Relaxed structures from a DFT study of AlI4 adsorbed on Al-terminated D023-ZrAl3(110)

They can include metastable forms and reference structures, such as a clean host or a free molecule. Learned potentials proposed many of the starting structures, and made any amorphous part.

A slab (Al67I4Zr18), relaxed in rev-vdW-DF2 with the first 48 atoms held:
89
Lattice="12.1265 0 0 -0.2084 12.1247 0 0 0 27.5" pbc="T T F"
Al 6.063 0 6
Al 0.993 1.01 6
Al 8.05 2.021 6
Al 2.979 3.031 6
Al 10.036 4.042 6
Al 4.966 5.052 6
Al -0.104 6.062 6
Al 6.952 7.073 6
Al 1.882 8.083 6
Al 8.938 9.094 6
Al 3.869 10.104 6
Al 10.925 11.114 6
Al 3.529 0.505 7.417
Zr 10.662 1.439 7.417
Zr 5.437 2.602 7.417
Al 0.444 3.537 7.417
Al 7.502 4.546 7.417
Zr 2.508 5.481 7.417
Zr 9.41 6.644 7.417
Al 4.416 7.579 7.417
Al 11.474 8.588 7.417
Zr 6.481 9.523 7.417
Zr 1.256 10.685 7.417
Al 8.389 11.62 7.417
Al 6.063 0 8.834
Al 0.993 1.01 8.834
Al 8.05 2.021 8.834
Al 2.979 3.031 8.834
Al 10.036 4.042 8.834
Al 4.966 5.052 8.834
Al -0.104 6.062 8.834
Al 6.952 7.073 8.834
Al 1.882 8.083 8.834
Al 8.938 9.094 8.834
Al 3.869 10.104 8.834
Al 10.925 11.114 8.834
Zr 3.451 0.581 10.25
Al 10.584 1.516 10.25
Al 5.515 2.525 10.25
Zr 0.522 3.46 10.25
Zr 7.423 4.623 10.25
Al 2.43 5.558 10.25
Al 9.488 6.567 10.25
Zr 4.495 7.502 10.25
Zr 11.396 8.665 10.25
Al 6.403 9.599 10.25
Al 1.334 10.608 10.25
Zr 8.467 11.543 10.25
Al 6.08 0.007 11.595
Al 8.046 2.024 11.626
Al 10.026 4.037 11.562
Al -0.104 6.051 11.593
Al 1.881 8.079 11.589
Al 3.866 10.109 11.576
Al 0.988 1.028 11.719
Al 2.995 3.015 11.703
Al 4.987 5.042 11.706
Al 6.94 7.059 11.713
Al 8.949 9.109 11.711
Al 10.902 11.119 11.717
Zr 9.426 6.64 13.037
Zr 6.459 9.53 13.021
Zr 10.663 1.45 13.114
Zr 5.437 2.596 13.142
Zr 2.525 5.475 13.052
Zr 1.241 10.676 13.054
Al 0.455 3.513 13.302
Al 4.449 7.579 13.329
Al 11.44 8.583 13.345
Al 3.538 0.509 13.361
Al 7.452 4.614 13.371
Al 8.417 11.577 13.367
Al 10.051 4.09 14.219
Al 3.848 10.07 14.239
Al 8.091 2.062 14.346
Al -0.089 6.069 14.264
Al 1.878 8.076 14.259
Al 5.859 12.056 14.371
Al 1.136 0.95 14.542
Al 2.814 3.053 14.497
Al 4.958 5.223 14.53
Al 6.946 7.1 14.519
Al 8.933 9.104 14.521
Al 10.947 10.961 14.555
I 11.096 1.061 16.329
I 5.005 3.184 16.473
Al 7.617 1.931 16.852
I 6.204 11.665 17.188
I 8.344 2.934 19.063

A slab (Al67I4Zr18), relaxed in rev-vdW-DF2 with the first 48 atoms held:
89
Lattice="12.1265 0 0 -0.2084 12.1247 0 0 0 27.5" pbc="T T F"
Al 6.063 0 6
Al 0.993 1.01 6
Al 8.05 2.021 6
Al 2.979 3.031 6
Al 10.036 4.042 6
Al 4.966 5.052 6
Al -0.104 6.062 6
Al 6.952 7.073 6
Al 1.882 8.083 6
Al 8.938 9.094 6
Al 3.869 10.104 6
Al 10.925 11.114 6
Al 3.529 0.505 7.417
Zr 10.662 1.439 7.417
Zr 5.437 2.602 7.417
Al 0.444 3.537 7.417
Al 7.502 4.546 7.417
Zr 2.508 5.481 7.417
Zr 9.41 6.644 7.417
Al 4.416 7.579 7.417
Al 11.474 8.588 7.417
Zr 6.481 9.523 7.417
Zr 1.256 10.685 7.417
Al 8.389 11.62 7.417
Al 6.063 0 8.834
Al 0.993 1.01 8.834
Al 8.05 2.021 8.834
Al 2.979 3.031 8.834
Al 10.036 4.042 8.834
Al 4.966 5.052 8.834
Al -0.104 6.062 8.834
Al 6.952 7.073 8.834
Al 1.882 8.083 8.834
Al 8.938 9.094 8.834
Al 3.869 10.104 8.834
Al 10.925 11.114 8.834
Zr 3.451 0.581 10.25
Al 10.584 1.516 10.25
Al 5.515 2.525 10.25
Zr 0.522 3.46 10.25
Zr 7.423 4.623 10.25
Al 2.43 5.558 10.25
Al 9.488 6.567 10.25
Zr 4.495 7.502 10.25
Zr 11.396 8.665 10.25
Al 6.403 9.599 10.25
Al 1.334 10.608 10.25
Zr 8.467 11.543 10.25
Al 6.064 0.006 11.586
Al 8.045 2.02 11.588
Al 10.034 4.038 11.588
Al -0.105 6.06 11.567
Al 1.881 8.083 11.598
Al 3.867 10.107 11.581
Al 0.997 1.01 11.701
Al 2.967 3.017 11.708
Al 4.976 5.059 11.694
Al 6.956 7.075 11.683
Al 8.959 9.112 11.723
Al 10.912 11.094 11.724
Zr 10.643 1.444 13.043
Zr 2.503 5.484 13.015
Zr 9.429 6.633 13.043
Zr 6.474 9.545 13.038
Zr 5.43 2.603 13.064
Zr 1.27 10.666 13.051
Al 0.515 3.464 13.386
Al 7.415 4.627 13.431
Al 4.484 7.508 13.403
Al 11.438 8.63 13.435
Al 8.45 11.561 13.423
Al 3.445 0.591 13.475
Al 6.055 0.009 14.239
Al 8.039 2.031 14.24
Al 10.032 4.035 14.239
Al -0.092 6.033 14.211
Al 3.873 10.108 14.225
Al 1.906 8.049 14.321
Al 0.963 0.994 14.492
Al 6.982 7.118 14.458
Al 8.959 9.108 14.542
Al 10.914 11.092 14.543
Al 2.942 3.076 14.6
Al 4.94 5.057 14.558
I 5.495 5.607 17.335
I 1.867 7.805 17.317
I 2.017 3.44 17.381
Al 3.038 5.679 18.243
I 3.038 5.748 20.737

A slab (Al67I4Zr18), relaxed in rev-vdW-DF2 with the first 48 atoms held:
89
Lattice="12.1265 0 0 -0.2084 12.1247 0 0 0 27.5" pbc="T T F"
Al 6.063 0 6
Al 0.993 1.01 6
Al 8.05 2.021 6
Al 2.979 3.031 6
Al 10.036 4.042 6
Al 4.966 5.052 6
Al -0.104 6.062 6
Al 6.952 7.073 6
Al 1.882 8.083 6
Al 8.938 9.094 6
Al 3.869 10.104 6
Al 10.925 11.114 6
Al 3.529 0.505 7.417
Zr 10.662 1.439 7.417
Zr 5.437 2.602 7.417
Al 0.444 3.537 7.417
Al 7.502 4.546 7.417
Zr 2.508 5.481 7.417
Zr 9.41 6.644 7.417
Al 4.416 7.579 7.417
Al 11.474 8.588 7.417
Zr 6.481 9.523 7.417
Zr 1.256 10.685 7.417
Al 8.389 11.62 7.417
Al 6.063 0 8.834
Al 0.993 1.01 8.834
Al 8.05 2.021 8.834
Al 2.979 3.031 8.834
Al 10.036 4.042 8.834
Al 4.966 5.052 8.834
Al -0.104 6.062 8.834
Al 6.952 7.073 8.834
Al 1.882 8.083 8.834
Al 8.938 9.094 8.834
Al 3.869 10.104 8.834
Al 10.925 11.114 8.834
Zr 3.451 0.581 10.25
Al 10.584 1.516 10.25
Al 5.515 2.525 10.25
Zr 0.522 3.46 10.25
Zr 7.423 4.623 10.25
Al 2.43 5.558 10.25
Al 9.488 6.567 10.25
Zr 4.495 7.502 10.25
Zr 11.396 8.665 10.25
Al 6.403 9.599 10.25
Al 1.334 10.608 10.25
Zr 8.467 11.543 10.25
Al 6.064 0 11.598
Al 8.05 2.023 11.568
Al 10.038 4.045 11.588
Al -0.1 6.063 11.588
Al 1.881 8.077 11.586
Al 3.87 10.101 11.581
Al 0.989 1.008 11.683
Al 2.97 3.024 11.694
Al 4.978 5.066 11.707
Al 6.949 7.073 11.702
Al 8.952 9.114 11.725
Al 10.904 11.096 11.724
Zr 10.643 1.451 13.043
Zr 5.443 2.599 13.015
Zr 9.429 6.64 13.042
Zr 1.263 10.663 13.038
Zr 2.515 5.481 13.062
Zr 6.467 9.542 13.052
Al 3.462 0.576 13.404
Al 0.53 3.457 13.43
Al 7.431 4.619 13.385
Al 11.413 8.647 13.423
Al 8.426 11.578 13.436
Al 4.499 7.494 13.474
Al 8.038 2.05 14.211
Al 10.04 4.048 14.238
Al -0.094 6.052 14.24
Al 1.889 8.074 14.239
Al 3.864 10.1 14.224
Al 6.04 0.035 14.321
Al 0.964 0.966 14.459
Al 6.982 7.091 14.492
Al 8.95 9.117 14.544
Al 10.904 11.101 14.543
Al 3.007 3.029 14.557
Al 5.001 5.009 14.596
I 6.062 0.274 17.321
I 2.441 2.498 17.335
I 5.931 4.64 17.38
Al 4.899 2.409 18.241
I 4.898 2.335 20.735

A slab (Al67I4Zr18), relaxed in rev-vdW-DF2 with the first 48 atoms held:
89
Lattice="12.1265 0 0 -0.2084 12.1247 0 0 0 27.5" pbc="T T F"
Al 6.063 0 6
Al 0.993 1.01 6
Al 8.05 2.021 6
Al 2.979 3.031 6
Al 10.036 4.042 6
Al 4.966 5.052 6
Al -0.104 6.062 6
Al 6.952 7.073 6
Al 1.882 8.083 6
Al 8.938 9.094 6
Al 3.869 10.104 6
Al 10.925 11.114 6
Al 3.529 0.505 7.417
Zr 10.662 1.439 7.417
Zr 5.437 2.602 7.417
Al 0.444 3.537 7.417
Al 7.502 4.546 7.417
Zr 2.508 5.481 7.417
Zr 9.41 6.644 7.417
Al 4.416 7.579 7.417
Al 11.474 8.588 7.417
Zr 6.481 9.523 7.417
Zr 1.256 10.685 7.417
Al 8.389 11.62 7.417
Al 6.063 0 8.834
Al 0.993 1.01 8.834
Al 8.05 2.021 8.834
Al 2.979 3.031 8.834
Al 10.036 4.042 8.834
Al 4.966 5.052 8.834
Al -0.104 6.062 8.834
Al 6.952 7.073 8.834
Al 1.882 8.083 8.834
Al 8.938 9.094 8.834
Al 3.869 10.104 8.834
Al 10.925 11.114 8.834
Zr 3.451 0.581 10.25
Al 10.584 1.516 10.25
Al 5.515 2.525 10.25
Zr 0.522 3.46 10.25
Zr 7.423 4.623 10.25
Al 2.43 5.558 10.25
Al 9.488 6.567 10.25
Zr 4.495 7.502 10.25
Zr 11.396 8.665 10.25
Al 6.403 9.599 10.25
Al 1.334 10.608 10.25
Zr 8.467 11.543 10.25
Al 8.049 2.019 11.568
Al 10.035 4.042 11.598
Al 12.021 6.066 11.581
Al 1.884 8.089 11.586
Al 3.864 10.103 11.588
Al 5.853 12.122 11.589
Al 1.003 1.017 11.694
Al 2.984 3.034 11.683
Al 4.987 5.07 11.724
Al 6.939 7.052 11.725
Al 8.942 9.093 11.701
Al 10.913 11.1 11.707
Zr 10.656 1.443 13.015
Zr 5.457 2.591 13.043
Zr 2.501 5.503 13.038
Zr 6.461 9.527 13.042
Zr 9.424 6.624 13.052
Zr 1.25 10.685 13.062
Al 3.443 0.585 13.431
Al 0.511 3.466 13.403
Al 7.465 4.588 13.436
Al 4.478 7.519 13.423
Al 8.46 11.547 13.385
Al 11.392 8.672 13.476
Al 8.062 1.992 14.212
Al -0.099 6.066 14.224
Al 1.875 8.092 14.239
Al 3.858 10.114 14.24
Al 5.851 12.119 14.239
Al 10.06 4.007 14.321
Al 3.009 3.076 14.459
Al 4.987 5.066 14.544
Al 6.941 7.05 14.544
Al 8.909 9.076 14.492
Al 0.967 1.013 14.557
Al 10.889 11.158 14.596
I 1.53 1.544 17.336
I 10.035 3.768 17.319
I 9.958 11.53 17.379
Al 11.199 1.635 18.242
I 11.202 1.714 20.735

A slab (Al67I4Zr18), relaxed in rev-vdW-DF2 with the first 48 atoms held:
89
Lattice="12.1265 0 0 -0.2084 12.1247 0 0 0 27.5" pbc="T T F"
Al 6.063 0 6
Al 0.993 1.01 6
Al 8.05 2.021 6
Al 2.979 3.031 6
Al 10.036 4.042 6
Al 4.966 5.052 6
Al -0.104 6.062 6
Al 6.952 7.073 6
Al 1.882 8.083 6
Al 8.938 9.094 6
Al 3.869 10.104 6
Al 10.925 11.114 6
Al 3.529 0.505 7.417
Zr 10.662 1.439 7.417
Zr 5.437 2.602 7.417
Al 0.444 3.537 7.417
Al 7.502 4.546 7.417
Zr 2.508 5.481 7.417
Zr 9.41 6.644 7.417
Al 4.416 7.579 7.417
Al 11.474 8.588 7.417
Zr 6.481 9.523 7.417
Zr 1.256 10.685 7.417
Al 8.389 11.62 7.417
Al 6.063 0 8.834
Al 0.993 1.01 8.834
Al 8.05 2.021 8.834
Al 2.979 3.031 8.834
Al 10.036 4.042 8.834
Al 4.966 5.052 8.834
Al -0.104 6.062 8.834
Al 6.952 7.073 8.834
Al 1.882 8.083 8.834
Al 8.938 9.094 8.834
Al 3.869 10.104 8.834
Al 10.925 11.114 8.834
Zr 3.451 0.581 10.25
Al 10.584 1.516 10.25
Al 5.515 2.525 10.25
Zr 0.522 3.46 10.25
Zr 7.423 4.623 10.25
Al 2.43 5.558 10.25
Al 9.488 6.567 10.25
Zr 4.495 7.502 10.25
Zr 11.396 8.665 10.25
Al 6.403 9.599 10.25
Al 1.334 10.608 10.25
Zr 8.467 11.543 10.25
Al 6.062 0.003 11.585
Al 8.046 2.022 11.585
Al 10.035 4.036 11.56
Al -0.101 6.058 11.595
Al 1.887 8.08 11.596
Al 3.874 10.105 11.561
Al 1.008 1.03 11.721
Al 2.964 3.024 11.72
Al 4.972 5.067 11.72
Al 6.933 7.058 11.721
Al 8.943 9.094 11.686
Al 10.924 11.11 11.686
Zr 10.652 1.443 13.05
Zr 5.44 2.599 13.046
Zr 9.413 6.622 13.024
Zr 6.477 9.533 13.05
Zr 1.277 10.682 13.024
Zr 2.494 5.495 13.051
Al 3.464 0.581 13.418
Al 0.489 3.49 13.426
Al 7.424 4.61 13.418
Al 4.463 7.534 13.427
Al 11.422 8.638 13.382
Al 8.491 11.52 13.461
Al 6.077 0.008 14.232
Al 8.041 2.006 14.232
Al 10.007 4.028 14.193
Al 3.881 10.133 14.194
Al 12.009 6.059 14.32
Al 1.884 8.097 14.321
Al 1.007 1.017 14.543
Al 2.957 3.034 14.54
Al 4.962 5.074 14.54
Al 6.945 7.059 14.543
Al 8.936 9.022 14.512
Al 10.996 11.118 14.512
I 11.484 5.728 17.263
I 2.196 8.648 17.266
I 10.206 9.814 17.261
Al 11.982 8.082 18.195
I 11.86 8.191 20.683
